DFT results

compound	symmetry	method	result
Cu$_4$Na$_3$Se$_4$	P2/m, No. 10	PBEsol	formation energy from the elements -0.56 eV per atom
Hg$_2$Ca	P6/mmm, No. 191	r2SCAN	density ρ 9.69 g/cm3; decomposition energy (negative if stable) -34 meV/atom; atomization energy per atom 1.53 eV per atom; N(E$_F$) 0.43 per eV per atom